Calculated properties

| Crystal | Space group | Method | Remark | net magnetization [μB/atom] |
|---|---|---|---|---|
| Na2Co3O6 | No. 12 | DFT-r2SCAN | the magnetic order is undecided | 0.00 |
| ScMoN3 | Pnma | DFT-r2SCAN | - | 0.00 |